First-principles data

amorphous InGa3Zn2O8 capped with amorphous Al2O3, In atom (bonded to 5 O at 2.00 to 2.23 Å; 2.8 Å from the defect's centre; 1.6 Å into the amorphous InGa3Zn2O8 from the interface) at an O vacancy with added 2 H (charge +4; 0.4 Å into the amorphous Al2O3 from the interface) in a stack; PBEsol ΔSCF on HSE06 geometries (remark: atoms' shifts narrowly missed their lab check; one small model of the interface; includes a wider rearrangement of the stack; an unsure alignment; the passivant doesn't stay bonded at the defect); ΔE_B(In 3d) referenced to the average line position inside the a-InGa3Zn2O8 layer without the defect: 0.97 eV; In 3d core-level shift in the initial-state approximation, relative to the average for atoms inside the amorphous InGa3Zn2O8 in the absence of the defect: 0.96 eV; final-state shift ΔE_FS(In 3d) vs. the mean line inside a-InGa3Zn2O8 without the defect: 0.01 eV